Sc₃Zr in C2/m, titanium incorporated on the scandium sublattice (site 1 of 3), 1 in 24
functional: r2SCAN+SOC
density of states within about 0.4 eV of the Fermi level: 1.468 states/eV per atom

ScAlN2 in P2/m, neutral Sc vacancy (site 2 of 3), 32-atom cell
functional: r2SCAN+rVV10
remark: doubtful: the moment doesn't fit the electron count, so bands are partly filled on this k-mesh
net spin moment of the cell: 2.446 μB
largest spin moment on one atom: 0.542 μB